| Compound | Symmetry | System | Functional | Remark | Result |
|---|---|---|---|---|---|
| diamond cubic Si | Fd-3m | Zn on Si's site next to interstitial O, net spin 0 μB at charge 0 and 1 μB at charge -1, in a metastable form at charge 0 | HSE06 | from an extrapolated curve; such barriers missed their lab check, and real ones can be far lower | classical electron capture barrier at charge 0 from the configuration coordinate diagram 0.00 eV |
| low quartz (SiO$_{2}$) | - | oxygen–phosphorus defect pair (O$_{i}$–P$_{Si}$), total magnetic moment 1 μB for q = 0 and 0 μB for q = -1, metastable configuration at q = -1 | DD-r²SCAN | such barriers missed their lab check, and real ones can be far lower | classical electron capture barrier at charge 0 from the configuration coordinate diagram 1.48 eV; Marcus electron-capture barrier, q = 0 1.50 eV; ΔE$_{b}$ for h⁺ capture (Marcus), initial charge state -1 2.13 eV |